Calculated properties

Within rev-vdW-DF2, CH3N(CH3)CH2C(CH3)O on Ni-terminated δ-Ni2Si(100), indexed with b < a < c is found to have a shortest bond from adsorbate C to surface Ni of 2.10 Å, a shortest bond from adsorbate O to surface Ni of 1.92 Å, a shortest bond from adsorbate N to surface Ni of 2.04 Å, a longest C-C bond length within the adsorbate of 1.53 Å, a C-O bond length within the adsorbate of 1.29 Å and a C-N bond length within the adsorbate of 1.49 Å. CH2CNC adsorbed on the Ni(111) surface was studied in rev-vdW-DF2, where its shortest bond from adsorbate C to surface Ni equals 1.85 Å, its shortest bond from adsorbate N to surface Ni equals 2.11 Å, its longest C-N bond length within the adsorbate equals 1.41 Å, its C-C bond length within the adsorbate equals 1.43 Å and its longest C-H bond length within the adsorbate equals 1.10 Å. Within rev-vdW-DF2, Cr(CO)6 on the bare NiAl(110) surface (coverage 1.08 per nm², intact) (remark: at best metastable, as a reacted form is lower in r2SCAN+rVV10) is found to have a shortest bond from adsorbate C to surface Ni of 1.84 Å. adsorbed CH3C(CH2)NC on Ni/Si-terminated NiSi(111) was studied in rev-vdW-DF2 (remark: the surface itself rearranges), where its shortest bond from adsorbate C to surface Ni equals 1.88 Å, its shortest bond from adsorbate C to surface Si equals 1.89 Å, its shortest bond from adsorbate N to surface Si equals 1.86 Å, its longest C-N bond length within the adsorbate equals 1.51 Å and its longest C-C bond length within the adsorbate equals 1.54 Å.